Simulation summary

Formula  System  Functional  Remark  Shortest O–Hf bond length [Å]  d_max(O–Hf) [Å]  O–Si bond length to the adsorbate [Å]
hydroxylated monoclinic HfO2(-111), with 2.3 terminal OH and 2.3 bridging OH per nm²  surface O atom (bonded to 3 Hf, and to Si of the adsorbate; 1.0 Å below the adsorbate-free surface's top heavy atom) beside intact adsorbed Si2Cl6, coverage 0.76 per nm²  r²SCAN+rVV10  partly dissociated, with a bond stretched by over 18%; at best metastable, as a reacted form is lower  2.22  2.43  1.74